DFT results

Task: estimate the ωB97M-V without VV10//ωB97X-D3(BJ) result for gaseous TaCl5(NMe3) (name: pentachloro(trimethylamine)tantalum) (remark: not checked against measurements).
Answer: mean static electronic polarisability 24.2 Å^3

Q: What does ωB97M-V without VV10//ωB97X-D3(BJ) give for gaseous SH(OiPr) (name: hydrido(isopropoxo)sulfur) (remark: not checked against measurements)?
A: The mean static electronic polarisability is 9.83 Å^3.

Q: What does ωB97M-V without VV10//ωB97X-D3(BJ) give for gaseous InCl(OtBu) (name: (tert-butoxo)chloroindium) (remark: not checked against measurements)?
A: The mean static electronic polarisability is 17.1 Å^3.

Q: What does ωB97M-V without VV10//ωB97X-D3(BJ) give for gaseous Mo(NtBu)2H (name: bis(tert-butylimido)hydridomolybdenum) (remark: not checked against measurements)?
A: The mean static electronic polarisability is 25.2 Å^3.

Q: What does ωB97M-V without VV10//ωB97X-D3(BJ) give for gaseous BCl2(NEt2) (name: dichloro(diethylamino)borane) (remark: not checked against measurements)?
A: The mean static electronic polarisability is 14.9 Å^3.

Task: estimate the ωB97M-V without VV10//ωB97X-D3(BJ) result for gaseous Ir(thd)(CO) (name: carbonyl(2,2,6,6-tetramethyl-3,5-heptanedionato)iridium) (remark: not checked against measurements).
Answer: mean static electronic polarisability 30.0 Å^3

Task: estimate the ωB97M-V without VV10//ωB97X-D3(BJ) result for gaseous In(acac)3 (name: tris(acetylacetonato)indium) (remark: not checked against measurements).
Answer: mean static electronic polarisability 36.0 Å^3

Q: What does ωB97M-V without VV10//ωB97X-D3(BJ) give for gaseous SeHBr (name: bromohydridoselenium) (remark: not checked against measurements)?
A: The mean static electronic polarisability is 7.69 Å^3.

Task: estimate the ωB97M-V without VV10//ωB97X-D3(BJ) result for gaseous Cu(OiPr) (name: isopropoxocopper) (remark: not checked against measurements).
Answer: mean static electronic polarisability 10.2 Å^3

Q: What does ωB97M-V without VV10//ωB97X-D3(BJ) give for gaseous ZnMe(OiPr) (name: isopropoxo(methyl)zinc) (remark: not checked against measurements)?
A: The mean static electronic polarisability is 11.9 Å^3.

Task: estimate the ωB97M-V without VV10//ωB97X-D3(BJ) result for gaseous Ir(C5Me5)(C2H4) (name: (ethylene)(pentamethylcyclopentadienyl)iridium) (remark: not checked against measurements).
Answer: mean static electronic polarisability 26.2 Å^3

Task: estimate the ωB97M-V without VV10//ωB97X-D3(BJ) result for gaseous SrCp (name: (cyclopentadienyl)strontium) (remark: not checked against measurements).
Answer: mean static electronic polarisability 31.2 Å^3

Q: What does ωB97M-V without VV10//ωB97X-D3(BJ) give for gaseous Li(dmae) (name: (2-dimethylaminoethoxo)lithium) (remark: not checked against measurements)?
A: The mean static electronic polarisability is 10.9 Å^3.

Task: estimate the ωB97M-V without VV10//ωB97X-D3(BJ) result for gaseous Be(OH) (name: hydroxoberyllium) (remark: not checked against measurements).
Answer: mean static electronic polarisability 5.12 Å^3

Task: estimate the ωB97M-V without VV10//ωB97X-D3(BJ) result for gaseous Zn(OAc)2 (name: bis(acetato)zinc) (remark: not checked against measurements).
Answer: mean static electronic polarisability 12.0 Å^3

Task: estimate the ωB97M-V without VV10//ωB97X-D3(BJ) result for gaseous Zn(NiPr2) (name: (diisopropylamido)zinc) (remark: not checked against measurements).
Answer: mean static electronic polarisability 17.7 Å^3

Task: estimate the ωB97M-V without VV10//ωB97X-D3(BJ) result for gaseous Sb(SiMe3) (name: (trimethylsilyl)antimony) (remark: not checked against measurements).
Answer: mean static electronic polarisability 16.9 Å^3

Q: What does ωB97M-V without VV10//ωB97X-D3(BJ) give for gaseous BiF4 (name: bismuth tetrafluoride) (remark: not checked against measurements)?
A: The mean static electronic polarisability is 7.24 Å^3.

Task: estimate the ωB97M-V without VV10//ωB97X-D3(BJ) result for gaseous Y(SiH3)Cl2 (name: dichloro(silyl)yttrium) (remark: not checked against measurements).
Answer: mean static electronic polarisability 15.6 Å^3

Task: estimate the ωB97M-V without VV10//ωB97X-D3(BJ) result for gaseous W(NtBu)2(NMe2)2 (name: bis(tert-butylimido)bis(dimethylamido)tungsten (BTBMW)) (remark: not checked against measurements).
Answer: mean static electronic polarisability 35.1 Å^3

Task: estimate the ωB97M-V without VV10//ωB97X-D3(BJ) result for gaseous ZrCpBr3 (name: tribromo(cyclopentadienyl)zirconium) (remark: not checked against measurements).
Answer: mean static electronic polarisability 23.1 Å^3

Q: What does ωB97M-V without VV10//ωB97X-D3(BJ) give for gaseous BF3(SMe2) (name: (dimethyl sulfide)trifluoroboron) (remark: not checked against measurements)?
A: The mean static electronic polarisability is 9.46 Å^3.

Task: estimate the ωB97M-V without VV10//ωB97X-D3(BJ) result for gaseous GeH2Me (name: dihydrido(methyl)germanium) (remark: not checked against measurements).
Answer: mean static electronic polarisability 7.45 Å^3

Task: estimate the ωB97M-V without VV10//ωB97X-D3(BJ) result for gaseous CHBrI2 (name: bromodiiodomethane) (remark: not checked against measurements).
Answer: mean static electronic polarisability 15.3 Å^3